[r2SCAN+rVV10] free-standing (0001) film of 4 cation layers cut from hexagonal (P-3m1) La2O3, 2 added peroxo O on every face per 53 Å² cell, 2×2 surface cell, indices w.r.t. the 3.9 × 3.9 × 6.1 Å cell (remark: not checked against measurements): surface stress along the 7.86 Å cell edge (tensile positive) = 1.90 N/m, surface stress perpendicular to the 7.86 Å cell edge (tensile positive) = 0.40 N/m, shear surface stress along the 7.86 Å cell edge (absolute value) = 0.36 N/m